Computed values

BEEF-vdW run on CrMoN₄Nb₂ (C2/m), neutral N interstitial, 32-atom cell, μ_i = μ_i(pure element) (remark: doubtful: it includes the strain energy of another functional's geometry) finished: E_form = 3.10 eV
r2SCAN run on CuInSn (P4/nmm), neutral Cu-on-In antisite, 24-atom cell, μ_i = μ_i(pure element) finished: E_form = 0.85 eV
sX-LDA run on CaHgP₂Sr (Cmc2₁) finished: calculated min. direct gap = 0.885 eV
r2SCAN+rVV10 run on Ge3Bi12Si2Te19 (P31m), middle pair (remark: doubtful: the cell, or its vacuum, may be too small for this result) finished: pair interaction energy E_int (negative values indicate attraction) = -0.750 eV
r2SCAN run on LiNbTe₂ (P6₃/mmc), Zr on the Nb site, 1-in-8 replacement finished: length of lattice vector a = 3.822 Å, c lattice constant = 14.68 Å, average distance from the impurity site to the 6 nearest atoms = 2.878 Å, per-atom volume change ΔV/V_0 = 1.058 %
PBEsol run on Al₃CaFe₂ (Cmcm), neutral Al-on-Fe antisite, 24-atom cell, μ_i = μ_i(pure element) finished: E_form = 0.17 eV
r2SCAN run on Cd₂Hg₂Se₃Te (P1), neutral Se vacancy (site 1 of 3), 32-atom cell, μ_i = μ_i(pure element) finished: E_form = 1.97 eV
r2SCAN run on Ba3ZnN2O (P4/mmm), Ge substituting for N, 1 in 8 finished: length of lattice vector a = 4.146 Å, c lattice constant = 9.457 Å, average distance from the impurity site to its closest neighbour = 2.204 Å, per-atom volume change ΔV/V_0 = 5.136 %